Within PW91, ordered Bi2Se1.5S1.5 (P2/m) (remark: doubtful: it includes the strain energy of another functional's geometry) is found to have an energy of mixing from Bi2Se3 and Bi2S3 in the R-3m structure of 6.177 meV/atom.